First-principles data

We ran DFT-PBEsol on Zr2Si4CGe5 (P3m1) and found that its DOS within ~0.4 eV of EF is 0.598 states/eV per atom. When GaAl5N4As2 (P3m1) is calculated with DFT-PBEsol, the DOS within ~0.4 eV of EF is 0.130 states/eV per atom. We ran MS2 on IrCoNi2Si8 (P2/m) and found that its DOS within ~0.4 eV of EF is 0.206 states/eV per atom. We ran DFT-PBEsol on Co2Ni3Si10 (Immm) (+0.8% uniaxial strain along [010]) and found that its DOS within ~0.4 eV of EF is 0.170 states/eV per atom, its elastic strain energy is 0.436 meV per atom and its tension-positive uniaxial stress is 1.274 GPa. We ran DFT-PBEsol on CuGaCr4S8 (F-43m) (remark: doubtful) and found that its DOS within ~0.4 eV of EF is 0.133 states/eV per atom and its DOS spin polarization near EF is 39.67 %. We ran DFT-PBE on TaW2MoS8 (Pmm2) and found that its DOS within ~0.4 eV of EF is 0.210 states/eV per atom. We ran WC on Ru4RhCoAl6 (P4mm) (+1.5% (001) biaxial strain) and found that its DOS within ~0.4 eV of EF is 0.560 states/eV per atom. When corundum-type V2O3 (alternating spin-up and spin-down (10-10) planes) is calculated with DFT (r2SCAN), the DOS within ~0.4 eV of EF is 0.457 states/eV per atom and the maximum local spin moment is 1.653 Bohr magnetons. Experimentally, V2O3 (R-3c) has an ordered moment of 1.2 μB (for V).